Simulation summary

When the Ag$_2$B$_2$Se$_3$S (210) surface [C2, monoclinic] (top layer Se, then AgB$_2$Se, from the bulk band edges) is calculated with HSE06, the electron affinity (EA) is 3.42 eV.
When the magnesium hafnate (01-12) surface [R-3, rhombohedral] (top layer 2 O, then MgHf, from the bulk band edges) is calculated with HSE06, the electron affinity (EA) is 0.38 eV.
When the cesium thiocyanate (010) surface [Pnma, orthorhombic] (top layer CsSCN, then CsSCN, from the bulk band edges) is calculated with HSE06, the electron affinity (EA) is 0.52 eV.
When the In$_3$AlAs$_4$ (110) surface [P-43m, cubic] (top layer As, then 2 In, from the bulk band edges) is calculated with r²SCAN+rVV10, the electron affinity (EA) is 4.49 eV.
We ran HSE06 on the As$_2$S$_3$O$_{12}$ (10-2) surface [P2$_1$/c, monoclinic] (top layer O, then a half-occupied layer of O and O, from the bulk band edges) and found that its electron affinity (EA) is 3.14 eV.
We ran r2SCAN on the Ge$_3$Si$_{13}$ (1-23) surface [P1, triclinic] (top layer Ge$_2$Si$_6$, then GeSi$_7$, from the bulk band edges) and found that its electron affinity (EA) is 4.30 eV.
We ran r2SCAN on the Cs$_3$MgH$_5$ (100) surface [I4/mcm, tetragonal] (top layer Cs, then 2 H, from the bulk band edges) and found that its electron affinity (EA) is 0.18 eV.
When the (100) surface of Ga7AlAs8 [F-43m] (ending in half a plane of Ga over 4 As, from the bulk band edges) is calculated with HSE06, the electron affinity (EA) is 3.56 eV.
When the CuIrF$_6$ (10-1) surface [P-1, triclinic] (top layer a half-occupied layer of F, then 2 F, CuIr, 2 F, 2 F, 2 F, CuIr, 2 F, 2 F, 2 F, CuIr, 2 F and 2 F, from the bulk band edges) is calculated with r2SCAN, the electron affinity (EA) is 7.07 eV.
We ran HSE06 on the Ta$_9$VO$_{25}$ (100) surface [I-4, tetragonal] (top layer O, then Ta (out of TaO), O (out of TaO$_2$), a half-occupied layer of O, TaO (out of TaO$_2$), O (out of TaO) and O, from the bulk band edges) and found that its electron affinity (EA) is 2.65 eV.
We ran r²SCAN+rVV10 on the Nd(NH$_2$SO$_3$)$_3$·2H$_2$O (010) surface [P-1, triclinic] (top layer 3 H, then NH$_2$O, O, N, O, H, HSO, O, S, O and NHSO, from the bulk band edges) (remark: 4f levels left out) and found that its electron affinity (EA) is 1.06 eV.
When the Ba$_2$Al$_2$S$_5$ (010) surface [C2/c, monoclinic] (top layer S, then 2 S, from the bulk band edges) is calculated with HSE06, the electron affinity (EA) is 2.11 eV.